When a Zn atom (bonded to 4 O; 3.47 Å from the defect) at interstitial H (charge +1; as a hydroxyl; nearest metals Zn at 2.3 Å, Zn at 2.4 Å, Zn at 2.5 Å, Zn at 2.8 Å and In at 3.3 Å) in amorphous In-Zn oxide (In:Zn = 1:3) is calculated with DFT (r2SCAN) (remark: such values missed their lab check; a learned potential made the glass; includes a lasting rearrangement of the glass), the ⁶⁷Zn NQCC (C_Q) is 25.8 MHz and the quadrupolar asymmetry parameter η_Q is 0.69.

When a Zn atom (bonded to 4 O; 2.50 Å from the defect) at interstitial H (charge -1; as a hydroxyl; nearest metals Zn at 2.5 Å, Zn at 2.6 Å, Zn at 2.6 Å, Zn at 2.7 Å and In at 2.7 Å) in amorphous In-Zn mixed oxide with a molar In-to-Zn ratio of 1:5 is calculated with HSE06 on r2SCAN geometries (remark: such values missed their lab check; a learned potential made the glass; it may ionize in a larger cell; metals trap two of the electrons, and in HSE06 such forms are almost never as stable as charge +1; includes a lasting rearrangement of the glass), the ⁶⁷Zn NQCC (C_Q) is -5.9 MHz.